Simulation summary

According to DD-RSH-CAM with spin-orbit coupling, CdZnGe2O6 (R3) has a calculated lowest direct band-to-band transition energy minus band gap in DD-RSH-CAM of 0.09 eV.
At the r²SCAN level, CaPO3F (P-3m1) shows a volume per atom of 14.4 Å3/atom.
According to r²SCAN with independent particles and HSE06's gap, at long wavelengths, LiMg4AlP4 (C2/m) (gap: HSE06, wavelength: 589, thickness: 500) has a static refractive index in the independent-particle approximation of 2.86 and a long-wavelength birefringence in the independent-particle approximation of 0.095.
According to r²SCAN+rVV10, Ca2MgN2 (Cmc2_1) has a static k value of 17.3.